Simulation summary

## (010)-oriented Ga3PAs2 surface (Imm2), t_film = 5.9 Å
DFT (PBEsol) results
electron affinity: 4.93 eV

## Al4InN5 (R-3m), point defect N_i^{×}, 40-atom simulation cell
mBJ results
net spin moment of the cell: 1 μB
largest spin moment on one atom: 0.267 μB

## AlIn5N6 (P3m1), point defect Sn_In (site 4 of 5), 6.67% Sn substitution
DFT (PBEsol) results
computed gap between filled and empty levels: 0.000 eV

## CuCrOS (Pm), neutral Cr vacancy (6-fold site), 32-atom cell
DFT (PBEsol) results
remark: doubtful: the moment doesn't fit the electron count, so bands are partly filled on this k-mesh
computed widest gap near the Fermi level: 0.430 eV
computed gap between filled and empty levels: 0.000 eV